Calculated properties

Q: What does HSEsol give for the calcium lead vanadium bromide Ca5Pb2VBr16 (space group Cm) (remark: the magnetic order is undecided)?
A: The maximum local magnetic moment is 2.58 μ_B, the net magnetization is 0.04 T and the energy of the lowest non-ferromagnetic order relative to the ferromagnetic state is -1 meV per magnetic atom.